First-principles data

We ran rev-vdW-DF2//r2SCAN+rVV10 on the 4H-SiC(0001) surface with every top Si atom bearing one H, once 4.1 HF/nm² have been adsorbed (0.98 nm² supercell) (remark: a rebuilt layer, which a real surface needn't reach; on the hexagonally stacked one of this polytype's two terraces; r2SCAN+rVV10 missed its lab check on level shifts) and found that its E_vac(modified) − E_vac(unmodified), each relative to the potential deep in the slab is 0.60 eV.
When HF-covered rutile GeO2(110) (0.9 HF/nm², initially bare) (1.07 nm² supercell) is calculated with rev-vdW-DF2//r2SCAN+rVV10 (remark: sensitive to the slab's thickness), the E_vac(modified) − E_vac(unmodified), each relative to the potential deep in the slab is -0.09 eV.
We ran r2SCAN+rVV10 on F-bearing a-Al2O3 + 7.2 HF(ads)/nm² in a rearranged geometry (1.11 nm² supercell) (remark: a rebuilt layer, which a real surface needn't reach; one patch of a glass that a learned potential made) and found that its E_vac(modified) − E_vac(unmodified), each relative to the potential deep in the slab is -0.75 eV.
When the initially clean, siloxane-terminated α-quartz SiO2(0001) surface after adsorption of 7.0 HCl molecules per nm² (1.44 nm² supercell) is calculated with HSE06//r2SCAN+rVV10 (remark: a rebuilt layer, which a real surface needn't reach), the E_vac(modified) − E_vac(unmodified), each relative to the potential deep in the slab is -0.46 eV.
When initially bare α-MoO3(010), after replacing 3.1 O per nm² by S (1.29 nm² cell) is calculated with RPBE//r2SCAN+rVV10 (remark: the slab may be too thin), the E_vac(modified) − E_vac(unmodified), each relative to the potential deep in the slab is -0.56 eV.
When AlN(0001), with three F for every four top Al atoms, after replacing 1.0 N per nm² by 3 F each (1.00 nm² cell) is calculated with rev-vdW-DF2//r2SCAN+rVV10 (remark: a rebuilt layer, which a real surface needn't reach; the polar slab has an unscreened field), the E_vac(modified) − E_vac(unmodified), each relative to the potential deep in the slab is 0.46 eV.
When initially clean monoclinic WO3(001) with 0.9 × 10¹⁴ O atoms per cm² replaced, each by 2 Br atoms (1.08 nm² supercell) is calculated with RPBE//r2SCAN+rVV10, the E_vac(modified) − E_vac(unmodified), each relative to the potential deep in the slab is 0.19 eV.
When initially bare Ge(100), with buckled dimers (p(2×2)), after adsorbing 6.3 N per nm² (1.28 nm² cell) is calculated with rev-vdW-DF2//r2SCAN+rVV10 (remark: a rebuilt layer, which a real surface needn't reach; r2SCAN+rVV10 missed its lab check on level shifts), the E_vac(modified) − E_vac(unmodified), each relative to the potential deep in the slab is 0.11 eV.
When initially bare tetragonal SrTiO3(001), SrO-ended, after adsorbing 9.9 HCl per nm² (1.21 nm² cell) is calculated with rev-vdW-DF2//r2SCAN+rVV10 (remark: a rebuilt layer, which a real surface needn't reach), the E_vac(modified) − E_vac(unmodified), each relative to the potential deep in the slab is 4.14 eV.
We ran HSE06//r2SCAN+rVV10 on reconstructed fluorinated h-La2O3(0001) with F, after adsorption of 0.8 HF per nm² (1.20 nm² supercell) (remark: a rebuilt layer, which a real surface needn't reach) and found that its E_vac(modified) − E_vac(unmodified), each relative to the potential deep in the slab is -0.26 eV.
We ran HSE06//r2SCAN+rVV10 on β-Si3N4(10-10) (4.5 NH2/nm², 4.5 NH/nm²) after Br substitution of 1.5 NH2/nm² (1.32 nm² supercell) and found that its E_vac(modified) − E_vac(unmodified), each relative to the potential deep in the slab is 0.68 eV.
We ran rev-vdW-DF2//r2SCAN+rVV10 on (001)-oriented anatase-phase TiO2 with HF adsorbed on its previously bare surface at an areal density of 3.1 nm⁻² (1.28 nm² supercell) (remark: a rebuilt layer, which a real surface needn't reach; the starting surface has a lower form) and found that its E_vac(modified) − E_vac(unmodified), each relative to the potential deep in the slab is 0.58 eV.
When Cu2O(111), initially unterminated, after 4.8 O/nm² were exchanged for 2 Cl each (1.24 nm² supercell) is calculated with RPBE//r2SCAN+rVV10 (remark: a rebuilt layer, which a real surface needn't reach), the E_vac(modified) − E_vac(unmodified), each relative to the potential deep in the slab is 0.72 eV.
When initially bare diamond(100), with symmetric dimers (2×1), after adsorbing 7.9 HCl per nm² (1.01 nm² cell) is calculated with RPBE//r2SCAN+rVV10 (remark: r2SCAN+rVV10 missed its lab check on level shifts; r2SCAN+rVV10's magnetism here may be an artefact), the E_vac(modified) − E_vac(unmodified), each relative to the potential deep in the slab is -0.46 eV.
We ran rev-vdW-DF2//r2SCAN+rVV10 on a rearranged form of fluorinated β-Ga2O3(010), with terminal F and bridging F, after replacing 2.2 O per nm² by 2 F each (1.37 nm² cell) (remark: a rebuilt layer, which a real surface needn't reach) and found that its E_vac(modified) − E_vac(unmodified), each relative to the potential deep in the slab is -0.17 eV.
We ran RPBE//r2SCAN+rVV10 on Si0.5Ge0.5(100) with the buckled-dimer p(2×2) reconstruction, originally bare, with an adsorbed H density of 8.2 atoms nm⁻² (1.23 nm² supercell) (remark: a rebuilt layer, which a real surface needn't reach; one random arrangement of the alloy; r2SCAN+rVV10 missed its lab check on level shifts) and found that its E_vac(modified) − E_vac(unmodified), each relative to the potential deep in the slab is -0.19 eV.
When a rearranged fluorinated (-111)-oriented monoclinic HfO2 surface with F, after adsorption of 0.8 × 10¹⁴ HF molecules/cm² (1.31 nm² supercell) is calculated with r2SCAN+rVV10 (remark: a rebuilt layer, which a real surface needn't reach), the E_vac(modified) − E_vac(unmodified), each relative to the potential deep in the slab is -0.36 eV.
We ran r2SCAN+rVV10 on F-covered GaAs(110) at a coverage of 13.3 F atoms/nm², starting from the clean surface (1.35 nm² supercell) (remark: a rebuilt layer, which a real surface needn't reach; this method missed its lab check on level shifts) and found that its E_vac(modified) − E_vac(unmodified), each relative to the potential deep in the slab is 1.71 eV.
We ran RPBE//r2SCAN+rVV10 on initially bare InP(110), after adsorbing 2.7 N per nm² (1.47 nm² cell) (remark: a rebuilt layer, which a real surface needn't reach; r2SCAN+rVV10 missed its lab check on level shifts) and found that its E_vac(modified) − E_vac(unmodified), each relative to the potential deep in the slab is -0.29 eV.
We ran r2SCAN+rVV10 on hydroxylated MgO(111) (13.1 bridging OH/nm²) after OH → Br exchange at 1.1 sites per nm² (0.92 nm² supercell) and found that its E_vac(modified) − E_vac(unmodified), each relative to the potential deep in the slab is 1.37 eV.
When bare 2×2-reconstructed Si(111) containing adatoms and rest atoms, following fluorine adsorption to 1.3 × 10¹⁴ cm⁻² (1.53 nm² supercell) is calculated with HSE06//r2SCAN+rVV10 (remark: r2SCAN+rVV10 missed its lab check on level shifts), the E_vac(modified) − E_vac(unmodified), each relative to the potential deep in the slab is 0.27 eV.